* cubic BaBiNaO6Ti in F-43m, No. 216, biaxially strained by -1% in the (001) plane: evGW0@r2SCAN theoretical minimum direct energy gap 2.973 eV